Calculated properties

- indium gallium oxide (amorphous, 2 In per 1 Ga), O atom (bonded to 4 In; 2.78 Å from the defect) at interstitial H (charge -1; as H on metal; nearest metals Ga at 1.7 Å, In at 1.9 Å, In at 2.9 Å, In at 3.2 Å and Ga at 3.6 Å): DFT (r2SCAN) (remark: not checked against measurements; a learned potential made the glass; usually not the lowest form at this charge; without the cell's charged background, about 0.2 eV higher per unit of positive charge; with the core hole its sign may differ) O 1s XPS binding energy shift (initial-state approximation) referenced to the mean of all O sites in the defect-free film 0.46 eV, O 1s binding energy shift without final-state effects, relative to the same atom in the absence of the defect 0.06 eV
- gallium zinc oxide (amorphous, 1 Ga per 2 Zn), O atom (bonded to 1 Ga and 3 Zn; 3.76 Å from the defect) at interstitial H (charge -1; as a hydroxyl; nearest metals Zn at 2.2 Å, Zn at 2.4 Å, Zn at 2.4 Å, Zn at 2.5 Å and Zn at 2.6 Å): DFT (r2SCAN) (remark: not checked against measurements; a learned potential made the glass; metals trap two of the electrons, and in HSE06 such forms are almost never as stable as charge +1; includes a lasting rearrangement of the glass; without the cell's charged background, about 0.2 eV higher per unit of positive charge; with the core hole its sign may differ) O 1s XPS binding energy shift (initial-state approximation) referenced to the mean of all O sites in the defect-free film 0.03 eV, O 1s binding energy shift without final-state effects, relative to the same atom in the absence of the defect -0.28 eV